Calculated properties

## AlGaP$_{2}$ (space group R3m), substitutional Cd on the Al site (Cd$_{Al}$), 1-in-7 replacement
DFT-PBEsol results
unit-cell parameter a: 3.841 Å
lattice parameter c: 19.50 Å
⟨d$_{NN}$⟩ (dopant site, 4-fold coordination): 2.511 Å
relative change in mean atomic volume: 1.039 %

## Ta$_{2}$O$_{5}$ (space group Cmmm)
DFT-PBE results
unit-cell parameter a: 3.871 Å
lattice constant b: 13.14 Å
lattice parameter c: 3.889 Å
calculated density: 7.418 g/cc
average nearest-neighbor distance ⟨d$_{NN}$⟩: 1.949 Å
shortest interatomic distance d$_{min}$: 1.915 Å
lab value: Ta2O5 (phase not stated): density = 8.02 g/cm³